Computed values

amorphous indium gallium zinc oxide with In:Ga:Zn = 3:2:1
functional: G0W0@r2SCAN
remark: a learned potential made the glass; larger cells give narrower gaps
calculated band gap counting localized tail states as band states: 2.80 eV

HfO₂ (hafnium oxide) (Pca2₁), N incorporated on the O sublattice (N_O), charge 0, spin 1/2, on the O site with 3 Hf at a mean 2.10 Å, about C1 symmetry, nucleus: O with 3 Hf at 2.04 to 2.16 Å, 2.67 Å from the atom with the most spin
functional: PBEsol on HSE06 geometries
remark: the electron may be partly the host's own
isotropic part of the ¹⁷O hyperfine tensor: -12.1 MHz
anisotropic ¹⁷O hyperfine coupling constant b (A∥ = a + 2b): -9.51 MHz
¹⁷O CQ: 1.62 MHz
spin density integrated over the atom's Voronoi cell: 0.059 electrons

non-crystalline In-Zn oxide of metal composition In:Zn = 2:1, O atom (bonded to 2 In and 2 Zn at 2.07 to 2.11 Å), quenched, defect-free, sample ID 2
functional: r2SCAN with semicore states
remark: such values missed their lab check; a learned potential made the glass; the sign means little, as η is near 1
¹⁷O NMR quadrupolar coupling parameter C_Q: -3.18 MHz

gaseous GeF3(OH), name: trifluoro(hydroxy)germane
functional: ωB97X-D3(BJ)
ZPVE: 0.573 eV
lowest harmonic vibrational wavenumber: 105 1/cm
highest normal-mode frequency (harmonic): 3887 1/cm